ordered Sn$_{1.75}$Si$_{0.25}$C [P3m1, trigonal] by r2SCAN meta-GGA (remark: doubtful) -> crystal density 5.744 g/cc